First-principles data

non-crystalline In-Zn oxide of metal composition In:Zn = 1:1, Zn atom (bonded to 4 O; 3.88 Å from the defect) at interstitial H (charge -1; as H on metal; nearest metals Zn at 1.7 Å, In at 1.8 Å, Zn at 2.5 Å, In at 2.8 Å and Zn at 3.3 Å) by r²SCAN (remark: not checked against measurements; a learned potential made the glass; usually not the lowest form at this charge; without the cell's charged background, about 0.2 eV higher per unit of positive charge; with the core hole its sign may differ) => initial-state ΔBE(Zn 1s) vs. the Zn mean in the defect-free film 0.20 eV, Zn 1s BE shift (initial state only, same atom, defective minus pristine) 0.00 eV